First-principles data

Q: What does r2SCAN meta-GGA give for oxygen vacancy occupied by one hydrogen atom in amorphous InGaZnO$_{4}$ (quench rate 3 K/ps) (charge state 0, H bonded to Ga (1.62 Å) and Zn (1.96 Å), closest O 2.50 Å away from H) (remark: a learned potential made the glass)?
A: The Bader charge of H is -0.46 e.

Q: What does r2SCAN meta-GGA give for cleavage through a sheet of interstitial H in the (111) plane of Cu in Fm$\bar{3}$m, no. 225 (H sheet density 36.17 nm⁻² (2 per primitive in-plane cell), no net charge, cleaved between atomic layers 2.06 Å apart, then relaxed with H on the surface)?
A: The Bader charge on H is -0.26 e, the d$_{min}$(H-Cu) is 1.684 Å and the H height above the topmost host atom is 0.84 Å.